First-principles data

Cd substituting for Cu in Mg3Y3PdCuGa [P-6] (25% Cd) was studied in PBEsol, where its density of states within about 0.4 eV of the Fermi level equals 0.706 states/eV per atom. Within r2SCAN+rVV10, the (11-20) surface of La6Co2Pd [P-31m] (10.4 Å film) is found to have a density of states within about 0.2 eV of the Fermi level of 0.969 states/eV per atom. Within PBEsol, Si substituting for Al in Ti2IrPtCu2Al2 [P-4m2] (1 in 8) is found to have a substitution energy of 0.35 eV. Within HSE06, the GaBaGeH (11-20) surface [P3m1] (6.5 Å film) is found to have a computed smallest direct gap of 0.909 eV. Within PBEsol, the Al<sub>4</sub>N<sub>3</sub>P (11-20) surface [P3m1] (8.2 Å film) is found to have an ionization energy of 4.50 eV. ScNiCu [I4mm] was studied in SG4, where its density of states within about 0.4 eV of the Fermi level equals 0.707 states/eV per atom. Within HSE06, the (110) surface of AuInSn [F-43m] (9.3 Å film) (remark: doubtful) is found to have a work function of 4.29 eV. HgSb<sub>2</sub>SeSCl<sub>2</sub> [Cm] was studied in LDA (remark: doubtful: it includes the strain energy of another functional's geometry), where its formation energy equals -0.50 eV per atom. Ga<sub>Cd</sub> in cubic rubidium cadmium fluoride (1 in 7) was studied in PBEsol, where its computed widest gap near the Fermi level equals 2.920 eV and its computed gap between filled and empty levels equals 0.000 eV. V<sub>Cd</sub><sup>0</sup> in CdBaS<sub>2</sub> [Pnma] (32-atom cell) was studied in PBEsol, where its computed widest gap near the Fermi level equals 1.942 eV and its computed gap between filled and empty levels equals 0.000 eV. Au<sub>3</sub>Pt [R-3m] was studied in v2-sregTM, where its density of states within about 0.2 eV of the Fermi level equals 0.371 states/eV per atom and its mean Fermi velocity equals 9.093 10⁵ m/s. NiSiP<sub>2</sub> [P3m1] was studied in r2SCAN+rVV10, where its density of states within about 0.4 eV of the Fermi level equals 0.359 states/eV per atom. Within HSE12s+SOC, the CuBaGe<sub>3</sub> (100) surface [I4mm] (9.0 Å film) (remark: doubtful: it includes the strain energy of another functional's geometry) is found to have a surface energy of 0.62 J/m². the FeHf<sub>4</sub> (100) surface [I4/m] (11.5 Å film) was studied in r2SCAN+rVV10 (remark: doubtful: it includes the strain energy of another functional's geometry), where its surface energy equals 2.38 J/m². V<sub>Zn</sub><sup>0</sup> in ZnFr<sub>2</sub>Te<sub>2</sub> [C2/c] (30-atom cell, from the pure elements) was studied in PBEsol, where its formation energy equals 2.67 eV. Within r²SCAN, SnGa<sub>3</sub>Au<sub>4</sub>Ca<sub>2</sub> [C222] is found to have a lattice constant a of 6.265 Å, a lattice constant b of 6.303 Å and a lattice constant c of 10.75 Å. Within r2SCAN+SOC, Ru<sub>4</sub>VSc<sub>3</sub> [P4/mmm] (remark: doubtful: it includes the strain energy of another functional's geometry) is found to have a formation energy of -0.56 eV per atom. Within HSE06, SnPb<sub>2</sub>STe<sub>2</sub> [P3m1] is found to have a formation energy of -0.41 eV per atom. the NbTaSnO<sub>6</sub> (010) surface [Cm] (5.8 Å film) was studied in PBEsol, where its ionization energy equals 6.80 eV. the SnPb<sub>2</sub>SSe<sub>2</sub> (11-20) surface [P-3m1] (8.5 Å film) was studied in PBEsol, where its surface energy equals 0.34 J/m². Within PBEsol, the (0001) surface of EuCd2Sb2 [P-3m1] (22.3 Å film) is found to have a magnetic moment of 1.40 μB per atom. Within r²SCAN, the Al<sub>2</sub>Fe<sub>3</sub>Si (10-10) surface [P6<sub>3</sub>/mmc] (4.1 Å film) is found to have a work function of 4.46 eV. Within HISS, Hg<sub>5</sub>Cd<sub>2</sub>Te<sub>7</sub> [I-4m2] is found to have a computed widest gap near the Fermi level of 0.557 eV and a computed gap between filled and empty levels of 0.557 eV. Within HSE06, the TaZr<sub>2</sub>C<sub>2</sub>N (11-20) surface [P3m1] (9.7 Å film) is found to have a density of states within about 0.2 eV of the Fermi level of 0.271 states/eV per atom.